Calculated properties

compound, space group, case, functional, remark, result
HfZrO₄ (hafnium zirconate), Pc, "complex formed by a F-on-O substitution and an interstitial H atom, 1Hf+2Zr-coordinated O site (mean 2.11 Å), net spin polarization 1 μB in the -1 charge state and 0 μB in the -2 charge state", DD-r²SCAN, one charge is never the lowest (negative U); such values missed their lab check, Franck-Condon photoionization energy for electron release from charge -2 2.25 eV
m-hafnium(IV) oxide, -, "complex formed by a Ba-on-Hf substitution and an O vacancy, 3-coordinate O site, mean O–Hf bond length 2.08 Å, spin-only moments 1 μB (charge -1) and 0 μB (charge -2)", HSE06 hybrid DFT, such energies were too low in their lab check, Franck-Condon photoionization energy for electron release from charge -2 1.51 eV
alpha-aluminum(III) oxide, -, "Al self-interstitial, total spin moment of 0 μB in the +1 charge state and 1 μB in the 0 charge state, with a metastable structure in the +1 charge state", DD-r²SCAN, a lower electronic state was found; such values missed their lab check, Franck-Condon photoionization energy for electron release from charge 0 4.65 eV; vertical photoluminescence energy for hole capture at charge 0 5.50 eV
α-calcium difluoride, -, "La-on-Ca substitution, total spin moment of 1 μB in the 0 charge state and 0 μB in the -1 charge state, with a metastable structure in the -1 charge state", r2SCAN meta-GGA, one charge would lose its carrier to a band; such energies were too low in their lab check, Franck-Condon photoionization energy for electron release from charge -1 1.01 eV; vertical photoluminescence energy for hole capture at charge -1 7.02 eV
wurtzite zinc monoxide, P6₃mc, "complex formed by a Mg-on-Zn substitution and an O vacancy, total spin moment of 0 μB in the +2 charge state and 1 μB in the +1 charge state", DD-r²SCAN, one charge is never the lowest (negative U); the pair isn't bound at some charges; such values missed their lab check, Franck-Condon photoionization energy for electron release from charge +1 2.12 eV; vertical photoluminescence energy for hole capture at charge +1 1.23 eV
InGaZnO₄ (indium gallium zinc oxide), P2/m, "complex formed by a Sn-on-In substitution and the O self-interstitial, cation-ordered structure, In site coordinated by 6 O, average distance 2.19 Å, total magnetic moment 1 μB for q = 0 and 0 μB for q = -1", r2SCAN meta-GGA, one charge is never the lowest (negative U); a lower electronic state was found; it has rearranged away from the named sites; the pair isn't bound at some charges; such energies were too low in their lab check, Franck-Condon photoionization energy for electron release from charge -1 1.34 eV; vertical photoluminescence energy for hole capture at charge -1 0.45 eV
α-beryllium monoxide, -, "F-on-O substitution, total spin moment of 1 μB in the -2 charge state and 0 μB in the -3 charge state, with a metastable structure in the -2 charge state", HISS, it has rearranged away from the named sites; one charge is never the lowest (negative U); such values missed their lab check, Franck-Condon photoionization energy for electron release from charge -3 4.27 eV; vertical photoluminescence energy for hole capture at charge -3 6.58 eV
cubic gallium monophosphide, -, "P vacancy, total spin moment of 1 μB in the -2 charge state and 0 μB in the -3 charge state", DD-r²SCAN, one charge is never the lowest (negative U); the same atoms are lower as another defect; such values missed their lab check, Franck-Condon photoionization energy for electron release from charge -3 0.73 eV; vertical photoluminescence energy for hole capture at charge -3 1.63 eV